First-principles data

formula	case	method	remark	result
two-atom system of uncharged Ru and Tl in free space	lowest potential curve found, separated-atom asymptote set to zero	scalar-relativistic Hartree-Fock	not checked against measurements	two-body interaction energy at 0.4 Å separation 8042.4 eV; two-body interaction energy at 0.45 Å separation 5607.8 eV; two-body interaction energy at 0.5 Å separation 4023.2 eV; two-body interaction energy at 0.6 Å separation 2225.1 eV; two-body interaction energy at 0.7 Å separation 1291.1 eV; two-body interaction energy at 0.8 Å separation 761.9 eV
two-atom system of uncharged Zr and Ag in free space	lowest potential curve found, separated-atom asymptote set to zero	scalar-relativistic Hartree-Fock	not checked against measurements	two-body interaction energy at 0.3 Å separation 11087.6 eV; two-body interaction energy at 0.35 Å separation 7604.6 eV; two-body interaction energy at 0.4 Å separation 5309.4 eV; two-body interaction energy at 0.45 Å separation 3747.2 eV; two-body interaction energy at 0.5 Å separation 2731.2 eV; two-body interaction energy at 0.6 Å separation 1563.9 eV